When P_Si-P_Si in low quartz (SiO2) (spin magnetic moments of 1 and 0 μB in charge states -1 and -2, respectively, metastable in charge state -1) is calculated with HSE06 (remark: one charge is never the lowest (negative U); such energies were too low in their lab check), the vertical luminescence energy for conduction-band electron capture, initial defect charge -1 is 0.36 eV, the vertical optical ionization energy, electron to the conduction band, initial charge state -2 is 3.96 eV, the vertical luminescence energy for valence-band hole capture, initial defect charge -2 is 3.86 eV and the vertical hole photoionization energy of the defect in charge state -1 is 7.46 eV.

When Zn_Ga-Sn_In in indium gallium zinc oxide InGaZnO4 [P2/m] (with an ordered cation distribution, In sublattice site surrounded by 6 O at 2.19 Å on average, net spin moment 1 μB when the charge is +1 and 0 μB when it is 0) is calculated with HISS (remark: such values missed their lab check), the vertical luminescence energy for conduction-band electron capture, initial defect charge +1 is 1.83 eV and the vertical hole photoionization energy of the defect in charge state +1 is 2.21 eV.